Q: What does PBE+D3 give for ZnSeO3 [Pbca]?
A: The calculated least direct gap is 4.09 eV.